With r2SCAN+rVV10, we obtain for the etch step (*Ge)GeF3 + H2O(g) → *GeH + GeF3(OH)(g) (H2O breaking the last Ge-Ge back bond; once the site has reacted with 2 HF) on H-terminated Ge(100)-(2×1) (one H per dimer atom) (A_cell = 1.28 nm²) a Ge-O distance at the transition state (a bond that the reaction forms) of 1.89 Å, a Ge-H distance at the transition state (a bond that the reaction forms) of 1.79 Å, an oxygen–hydrogen separation in the transition state for the bond that breaks of 1.36 Å, a TS bond distance of the Ge–Ge bond cleaved in the reaction of 2.86 Å and a lower limit on the imaginary-mode frequency ν_i at the saddle point of 1259 cm-1.